When Pt_Ir in TiIrCuAl in F-43m, cubic (1 out of 8) is calculated with DFT (PBEsol), the DOS within ~0.4 eV of E_F is 0.624 states/eV per atom.
We ran vdW-DF2 on the (010) ZrPt6Zn5 surface in Cmmm, orthorhombic (t_film = 12.0 Å) and found that its vacuum work function is 5.14 eV.
When BaCu3O4 in Cmmm, orthorhombic is calculated with r²SCAN+D3(BJ), the calculated maximum bandgap in the neighbourhood of the Fermi energy is 0.484 eV and the calculated highest occupied to lowest unoccupied eigenvalue gap is 0.484 eV.
We ran hybrid DFT (HSE06) on the (010) surface of HfTi2CrC4 in C2/m (7.7 Å film) and found that its calculated band gap is 0.00 eV.
When a neutral Pd-on-Ti antisite (site 1 of 2) in Ti2PdSi2 in C2/m (30-atom cell, from the pure elements) is calculated with r²SCAN+rVV10+SOC (remark: doubtful: it includes the strain energy of another functional's geometry), the E_f is 0.93 eV.
When neutral Pt_Al in Ta2PtAl3 in R-3m, rhombohedral (periodic cell with 24 atoms) is calculated with GAM, the DOS within ~0.4 eV of E_F is 0.560 states/eV per atom.
We ran DFT-LDA on Br_Se (4-fold site) in orthorhombic copper monoselenide (1 out of 18) and found that its DOS within ~0.4 eV of E_F is 0.420 states/eV per atom.
When Bi_Ga (site 1 of 2) in gamma-gallium(II) selenide in R3m, rhombohedral (1 out of 14) is calculated with r²SCAN+D3(BJ), the a is 3.831 Å, the c-axis length is 23.96 Å, the mean dopant–neighbour distance over the 4 closest atoms is 2.810 Å and the relative variation of the volume per atom is 3.465 %.